Simulation summary

* gaseous Te(tBu)Cl, name: (tert-butyl)chlorotellurium: ωB97X-D3(BJ) tellurium–carbon distance (centre to ligand) 2.149 Å, distance between Te and Cl 2.331 Å, angle subtended at Te by C and Cl 96 degrees